Computed values

Task: estimate the DFT (LDA) result for a sheet of Y2OBr2 (space group C2/m) (1 layer) (remark: doubtful: it includes the strain energy of another functional's geometry).
Answer: heat of formation -2.60 eV per atom

Task: estimate the HSEsol result for a Zn dopant on a Mn site (site 2 of 2) in Mn3O4Rb2 (space group P-1) (site fraction 1/12) (remark: not the ground state).
Answer: calculated largest spacing between adjacent energy levels near the Fermi level 1.359 eV, calculated E_gap (HOMO-LUMO) 1.359 eV, net spin magnetic moment per cell 55 μB and maximum spin magnetic moment on a single atom 4.220 μB

Q: What does AM05 give for AgCo4Nb (space group F-43m) (remark: doubtful: it includes the strain energy of another functional's geometry)?
A: The heat of formation is -0.03 eV per atom.

Q: What does DFT (r2SCAN) give for a neutral Ni-on-Zr antisite in ZrNiInSe3 (space group Cmcm) (36-atom cell)?
A: The average outward displacement of the defect's nearest neighbors is -0.162 Å and the maximum host-atom displacement Δr_max is 0.192 Å.

Q: What does r²SCAN+SOC give for a neutral Pb-on-Hg antisite in PbSn2HgTe4 (space group P2/m) (32-atom cell, from the pure elements) (remark: doubtful: it includes the strain energy of another functional's geometry)?
A: The formation energy E_f is -0.71 eV.

Task: estimate the DFT-PBEsol result for As substituting for Si in high-pressure clinoenstatite (MgSiO3) (space group C2/c) (1 in 8).
Answer: net spin magnetic moment per cell 1 μB and maximum spin magnetic moment on a single atom 0.239 μB

Task: estimate the MACE-MPA-0 (machine-learned potential) result for CaGe6Mn4 (space group I-42m).
Answer: lowest zone-center optical phonon frequency (negative if imaginary) 50.26 cm⁻¹

Q: What does SOGGA11 give for O8Sr6Zr (space group Fm-3m)?
A: The longitudinal wave speed cL in a polycrystal is 5.444 km s⁻¹, the transverse sound velocity vt of the polycrystalline aggregate is 3.224 km s⁻¹ and the elastic Debye temperature θD is 404.4 K.

Task: estimate the DFT-PBEsol result for Ir4Rh (space group I4/m).
Answer: cell volume per atom 13.9 Å^3/atom

Task: estimate the mBEEF result for the IrMnTiZn (110) surface (space group F-43m) (8.5 Å thick film) (remark: doubtful).
Answer: magnetic moment per atom 0.76 μB per atom

Q: What does HISS give for the SSe4Sr5 (100) surface (space group I4/mmm) (8.7 Å thick film)?
A: The electron affinity is 1.90 eV.

Task: estimate the r²SCAN+SOC result for the (110) surface of Ta4NbIr5 (space group P4/mmm) (8.1 Å film) (remark: doubtful: it includes the strain energy of another functional's geometry).
Answer: surface formation energy 3.08 J m⁻²

Task: estimate the r²SCAN+D3(BJ)-ATM result for a neutral vacancy on the Mg sublattice (next to 4 Ga and 8 Mg) in GaMg2 (space group R32) (24-atom supercell, Ga-rich conditions) (remark: doubtful: it includes the strain energy of another functional's geometry).
Answer: formation energy E_f 0.75 eV

Task: estimate the mBEEF result for FeS2Tl (space group C2/m) (remark: not the ground state; doubtful).
Answer: density of electronic states g(E) within roughly 0.2 eV on either side of the Fermi level 0.756 states/eV per atom

Task: estimate the hybrid DFT (HSE06) result for FeGa3 (space group P42/mnm).
Answer: calculated largest spacing between adjacent energy levels near the Fermi level 0.926 eV and calculated E_gap (HOMO-LUMO) 0.926 eV

Q: What does DFT (r2SCAN) give for the In3NP2 (110) surface (space group Cmc21) (7.7 Å thick film)?
A: The ionization potential (IP) is 5.51 eV.